Calculated properties

Crystal, Space group, Method, B_0 [GPa]
BaAl2Te4, P4/nbm, r2SCAN, 24
Mo2NiB2H, "P4/mbm, #127", r2SCAN, 305